| Compound | Case | Theory | Remark | Mean Bader charge of the interlayer's F atoms [e] | Shortest F-Rh distance [Å] |
|---|---|---|---|---|---|
| face-centred cubic Rh(001) / F / face-centred cubic Rh(001) stack with F at 6.9 × 10¹⁴ cm⁻² | listed from the bottom up, close-packed rows parallel | r²SCAN | an idealized interface | -0.61 | 2.01 |